| Formula | Symmetry | Theory | Plasma energy ħω_p [eV] | r.m.s. Fermi speed [×10⁵ m/s] | Product of resistivity and mean free path [×10⁻¹⁶ Ω m²] | Lowest free-carrier plasma energy [eV] | Highest plasma frequency ωp in any direction [eV] | Product of resistivity and electron mean free path along the most favourable axis [×10⁻¹⁶ Ω m²] |
|---|---|---|---|---|---|---|---|---|
| orthorhombic Ca3RhPd2 | Cmmm, No. 65 | DFT (r2SCAN) | 4.11 | 6.00 | 19.0 | 3.82 | 4.61 | 14.3 |
| HfRh2 | Cmmm | DFT (r2SCAN) | 4.59 | 4.66 | 11.8 | 3.19 | 5.43 | 8.72 |
| monoclinic Mg2Pd4Cu3 | C2/m, No. 12 | DFT (r2SCAN) | 5.66 | 7.77 | 12.8 | 5.07 | 6.42 | 10.6 |
| YNi2 | P6/mmm | DFT (r2SCAN) | 3.40 | 4.83 | 22.8 | 3.33 | 3.43 | 21.0 |
| monoclinic MoRhPt6 | C2/m, No. 12 | DFT (r2SCAN) | 3.49 | 3.07 | 13.7 | 3.29 | 3.68 | 11.8 |
| triclinic Mg2Zn4Ga3 | P-1, No. 2 | DFT (r2SCAN) | 6.70 | 10.4 | 12.2 | 5.85 | 7.28 | 10.7 |
| orthorhombic AgAu5Zn2 | Immm, No. 71 | DFT (r2SCAN) | 7.32 | 11.3 | 10.8 | 7.10 | 7.62 | 10.6 |
| orthorhombic Sr2Au3Ga4Si2 | Cmmm, No. 65 | DFT (r2SCAN) | 5.07 | 7.98 | 15.9 | 3.27 | 6.00 | 11.6 |